A neutral Sr vacancy in SrCuSb (P63/mmc) (24-atom cell) was studied in LDA, where its electronic density of states near the Fermi level (within about 0.4 eV) equals 0.354 states/eV per atom.